Calculations on the (100) surface of Ti2N [P42/mnm] (anti-rutile-type structure, 19.7 Å slab, relaxed in the 1×1 cell, cut between atomic planes 0.46 Å apart, with Ti outermost on both sides, for the Ti atom 1.60 Å below the outermost atom) with DFT (r2SCAN) (remark: r2SCAN probably overstates the clean faces' magnetism) yield an outward displacement from the bulk site of 0.20 Å, a lateral displacement from the bulk site of 0.11 Å, a Bader charge of 1.12 e, a shortest Ti-N distance of 2.113 Å and an atomic magnetic moment of 0.02 μB.

With DFT (r2SCAN), we obtain for a (010)-oriented orthorhombic Cu₃Sn surface [Pmmn] (D0a structure, axes b < c < a, 17.1 Å slab, relaxed in the 1×1 cell, cut between atomic planes 2.14 Å apart, with Cu and Sn outermost on both sides, for the Cu atom 2.39 Å below the outermost atom) an outward displacement from the bulk site of 0.02 Å, a lateral displacement from the bulk site of 0.09 Å, a Bader charge of -0.08 e and a shortest Cu-Cu distance of 2.559 Å.

With DFT (PBEsol), we obtain for a kink in the [11̄0]-oriented step on the (110) surface of cubic Ir (iridium) [Fm3̄m] (unreconstructed, from the vicinal (10 11 -2) surface with kinks 10.8 Å apart and terraces 10.1 Å wide, mean over the Ir atoms with 7 neighbours within 3.25 Å) an outward displacement from the bulk site (normal to the vicinal surface) of -0.14 Å, a mean change in its bond lengths from the bulk of -2.4 % and a centre of its occupied d states (relative to the Fermi level) of -2.95 eV.

With DFT (r2SCAN), we obtain for a (110)-oriented cubic CuPd surface [Pm3̄m] (16.9 Å slab, relaxed in the 1×1 cell, cut between atomic planes 2.11 Å apart, with Cu and Pd outermost on both sides, for the Pd atom 2.09 Å below the outermost atom) an outward displacement from the bulk site of 0.00 Å, a lateral displacement from the bulk site of 0.00 Å, a Bader charge of -0.23 e and a shortest Pd-Cu distance of 2.563 Å.